Calculated properties

PBEsol gives Ru2SrAs2 in I4/mmm a cell volume per atom of 19 Å³/atom.
PBE predicts that RhEuB in I4/mmm has a cell volume per atom of 20 Å³/atom.